Calculated properties

Formula, System, Functional, Remark, Onset of the O K-edge absorption (where the cross-section reaches 0.25 Mb) [eV], Centroid of the O K-edge absorption (over 528 to 548 eV) [eV], Peak energy of the O K-edge absorption (1st of 4 peaks) [eV], Peak energy of the O K-edge absorption (2nd of 4 peaks) [eV], Peak energy of the O K-edge absorption (3rd of 4 peaks) [eV], Peak energy of the O K-edge absorption (4th of 4 peaks) [eV]
a-InGaZnO4, "O atom (neighbours Ga at 1.89 Å (which has 4 O), Ga at 1.92 Å (4 O), In at 2.20 Å (5 O), Zn at 2.20 Å (5 O); 2.54 Å from the defect) at an O vacancy (charge +2; the missing O was bonded to 3 In and 1 Ga; nearest metals Ga at 2.2 Å, In at 2.2 Å, In at 2.3 Å, In at 2.6 Å and Ga at 3.4 Å), broadening of 1 eV, energy axis shifted so the ZnO peak matches experiment", r2SCAN with a full core hole, such values missed their lab check; a learned potential made the glass, 532.51, 538.81, 533.9, 536.8, 539.3, 545.0